First-principles data

PBEsol run on hexagonal Ti4C3Sb (P63/mmc), N_C center (site 2 of 2), N doping level: 16.7% finished: electronic DOS in a window of about ±0.4 eV centered on the Fermi energy = 0.464 states/eV per atom